Calculated properties

According to LAK on r²SCAN geometries, an O atom (bonded to 2 In and 1 Ga; 3.69 Å from the defect) at interstitial H (charge -1; as a hydroxyl; nearest metals Zn at 2.4 Å, Zn at 2.6 Å, In at 2.8 Å, Zn at 3.2 Å and In at 3.3 Å) in underdense amorphous InGaZnO4 of density 5.53 g/cm³ (remark: such values missed their lab check; a learned potential made the glass; metals trap two of the electrons, and in HSE06 such forms are almost never as stable as charge +1) has a C_Q(¹⁷O) of 5.31 MHz. At the r²SCAN+rVV10 level, a 5-atom Ru cluster on bare NiAl(110) (unreacted with the surface) (remark: this method missed its lab check; its magnetic state differs between methods) shows an energy of the heaped or upright form less the flat-lying form of 0.83 eV.